{"compound": "Ti2CuAl3", "space_group": "Cm", "system": "Zn_Al center (next to 4 Al, 2 Cu and 6 Ti), doped with 16.7% zinc", "method": "DFT-PBEsol", "density of states within about 0.4 eV of the Fermi level [states/eV per atom]": 0.776}
{"compound": "NbS2", "space_group": "P63/mmc", "system": "neutral v_S center, simulation box of 24 atoms", "method": "DFT-PBEsol", "remark": "doubtful", "density of states within about 0.4 eV of the Fermi level [states/eV per atom]": 0.545}
{"compound": "ordered SnS1.5Te0.5", "space_group": "P3m1", "system": "neutral v_S center (site 1 of 3), simulation box of 24 atoms", "method": "PBE+D3(BJ)", "density of states within about 0.4 eV of the Fermi level [states/eV per atom]": 0.275}
{"compound": "Mg3Zr3Tl2", "space_group": "Amm2", "system": "Nb substituting for Zr (site 1 of 2), 16.7% Nb", "method": "LAK", "density of states within about 0.4 eV of the Fermi level [states/eV per atom]": 0.577}
{"compound": "La3InC", "space_group": "Pm-3m", "system": "S_C center, doped with 25% sulfur", "method": "DFT (LDA)", "density of states within about 0.4 eV of the Fermi level [states/eV per atom]": 0.684}
{"compound": "Ag5CuGe2", "space_group": "Pmm2", "system": "Zn_Ge center (site 1 of 2), doped with 25% zinc", "method": "DFT-r2SCAN", "density of states within about 0.4 eV of the Fermi level [states/eV per atom]": 0.281}
{"compound": "TaMoSeS3", "system": "2D slab", "method": "DFT-PBEsol", "density of states within about 0.4 eV of the Fermi level [states/eV per atom]": 0.542, "energy of mixing from TaMoSe4 and TaMoS4 as such sheets [meV/atom]": 7.367}
{"compound": "ZrMoS4", "space_group": "P-6m2", "system": "neutral S-on-Mo antisite, 54-atom cell", "method": "optB86b-vdW", "density of states within about 0.4 eV of the Fermi level [states/eV per atom]": 0.331}
{"compound": "Ti2NCl", "space_group": "P-6m2", "method": "DFT (LDA)", "density of states within about 0.4 eV of the Fermi level [states/eV per atom]": 0.589}
{"compound": "Cr3Si-type Nb3Rh", "system": "neutral v_Nb center, simulation box of 32 atoms", "method": "DFT-PBE", "density of states within about 0.4 eV of the Fermi level [states/eV per atom]": 0.970}
{"compound": "CuSe2", "space_group": "Pnnm", "method": "DFT-r2SCAN", "density of states within about 0.4 eV of the Fermi level [states/eV per atom]": 0.462}
{"compound": "LiTi3S6", "space_group": "P-3m1", "system": "Cl_S center (site 2 of 3), substitution level 1/18", "method": "PBE+D3(BJ)", "remark": "doubtful", "density of states within about 0.4 eV of the Fermi level [states/eV per atom]": 0.423}
{"compound": "TaWSSe3", "space_group": "P3m1", "method": "DFT-PBE", "remark": "doubtful: the average over energy may be far from the value at the Fermi level itself, and can even change the other way", "density of states within about 0.4 eV of the Fermi level [states/eV per atom]": 0.353}
{"compound": "W2GeSi3", "space_group": "Amm2", "method": "DFT-PBEsol", "density of states within about 0.4 eV of the Fermi level [states/eV per atom]": 0.164}
{"compound": "rock salt ZrN", "space_group": "Fm-3m", "system": "C_N center, doped with 25% carbon", "method": "DFT-r2SCAN", "density of states within about 0.4 eV of the Fermi level [states/eV per atom]": 0.279}
{"compound": "PdAu", "space_group": "R-3m", "system": "neutral Pd_Au center, simulation box of 32 atoms", "method": "DFT-PBEsol", "remark": "doubtful", "density of states within about 0.4 eV of the Fermi level [states/eV per atom]": 0.729}